Computed values

Crystal; Symmetry; Case; Theory; Remark; Conduction-band effective mass [m0]
Ac2SiBr2; P-3m1; -; N12; -; 0.30
Cs5CuAs2; #166; -; BEEF-vdW; -; 0.23
diphosphorus trisulfide; #31; freestanding sheet, 2-layer-thick film; rVV10; -; 1.44
Pb3CdS2Se2; R-3m; -; r²SCAN+rVV10; -; 0.25
KZrSe2F; #11; -; DFT-PBEsol; doubtful; 0.70
Mg3Te2Se; #71; -; DFT-HSE06; doubtful; 0.24
Sc2AlNbO7; Cm; -; DFT-r2SCAN; -; 2.10
ordered W0.2Mo0.8Se2; #8; freestanding sheet, 2-layer-thick film; r²SCAN+SOC; -; 0.46